1. A15 GeMo$_3$: r2SCAN+SOC density of states within about 0.4 eV of the Fermi level 0.473 states/eV per atom
2. Ti5Nb5Si6 [Amm2], Mn substituting for Nb (next to 6 Nb, 5 Si and 4 Ti), 1 in 10: r2SCAN meta-GGA density of states within about 0.4 eV of the Fermi level 0.743 states/eV per atom, spin polarisation near the Fermi level -4.11 %, net spin moment of the cell 5.062 μB, largest spin moment on one atom 3.663 μB
3. Ni$_2$Ru$_3$Ta$_3$ [P4mm]: r2SCAN meta-GGA density of states within about 0.4 eV of the Fermi level 1.008 states/eV per atom
4. Si6C [R3m]: r2SCAN meta-GGA density of states within about 0.4 eV of the Fermi level 0.068 states/eV per atom
5. HfO$_{10}$VW$_2$ [Cm]: SCAN+rVV10 density of states within about 0.4 eV of the Fermi level 0.124 states/eV per atom, spin polarisation near the Fermi level 76.09 %, largest spin moment on one atom 0.730 μB
6. Pd3In7 [Im-3m], Mg substituting for Pd, 1 in 12: r2SCAN+D3(BJ) density of states within about 0.4 eV of the Fermi level 0.217 states/eV per atom
7. Ga$_3$N$_2$P [P3m1]: BEEF-vdW density of states within about 0.4 eV of the Fermi level 0.060 states/eV per atom
8. InOSc$_2$Ti [P4/mmm], Sn$_{Ti}$ defect, on 1 of 6 sublattice sites: r2SCAN meta-GGA (remark: doubtful: two programs disagree under PBEsol) density of states within about 0.4 eV of the Fermi level 0.649 states/eV per atom, largest spin moment on one atom 1.288 μB